formula	functional	remark	ΦBn [eV]	ΦBp [eV]
hexagonal Ta₂GaC(0001)/cubic CdF₂(110) Schottky contact	r2SCAN+rVV10 with HSE06 band edges	this method failed a lab check: a barrier's change between two metals on one substrate	0.0415	5.18